Pb-doped Ge (Fd-3m, 6.8×10²⁰ cm⁻³, 1.56 at.% substitutional Pb), neutral dopants in a periodic supercell, undoped r2SCAN lattice parameters, without SOC, CBM taken at L by HSE06 on r2SCAN geometries (remark: not checked against measurements) -> dopant scattering potential for electrons (rms matrix element times cell volume, between states 0.96 Å⁻¹ apart and 0.02 eV from the band edge) 42 eV Å³
Co(PF₃)₂(ads) on CoSi₂(111) with Si termination by RPBE//rev-vdW-DF2 (remark: the same calculation in rev-vdW-DF2 missed its lab check) -> formation energy (against Co(s), HF(g), PH3(g) and H2(g)) -3.50 eV
the reaction CCHCHCHCC* → CCHCHCHC* + C* on Al/Sc-terminated Al3Sc(111) by rev-vdW-DF2 -> C-C distance in the transition state (breaking bond) 2.16 Å, magnitude of the transition state's imaginary frequency (rigid slab) 308 cm-1, net Bader charge on the adsorbate in the transition state -5.09 e, zero-point correction to the forward barrier -0.06 eV
gas-phase ion-pair formation e⁻ + InH2(iPr) → InH2⁻ + iPr⁺ + e⁻ by CCSD(T)//ωB97X-D3(BJ) (remark: not checked against measurements) -> thermochemical threshold energy at 0 K 8.36 eV